Computed values

1. Bi3Sn3Cu4Au2 (P3m1), Zn replacing Au (next to 6 Bi and 2 Cu), 1-in-6 replacement: PBEsol DOS near EF (about ±0.4 eV) 0.405 states/eV per atom
2. Ta2SrNaO6 (Cmmm), neutral O self-interstitial, 30-atom supercell: PBEsol DOS near EF (about ±0.4 eV) 0.094 states/eV per atom
3. In4SbAs3Sn4S4 (R3m): PBEsol DOS near EF (about ±0.4 eV) 0.134 states/eV per atom, enthalpy of mixing ΔH_mix from the R3m end members InSbSnS and InAsSnS 1.655 meV atom⁻¹
4. A15 V3Ge (Pm-3n), Mn replacing Ge, 1-in-8 replacement: HSE06 DOS near EF (about ±0.4 eV) 0.807 states/eV per atom
5. Ir7Ru9 (P3m1): rSCAN DOS near EF (about ±0.4 eV) 0.888 states/eV per atom
6. Ga2PtZr2 (P4/mbm), neutral H at an interstitial site, 30-atom supercell: HISS DOS near EF (about ±0.4 eV) 0.212 states/eV per atom
7. ZnPd4YMg2 (R-3m): AM05 DOS near EF (about ±0.4 eV) 0.423 states/eV per atom
8. AlTi3B4 (Pmmm), Cd replacing Al, 1-in-4 replacement: LDA DOS near EF (about ±0.4 eV) 0.374 states/eV per atom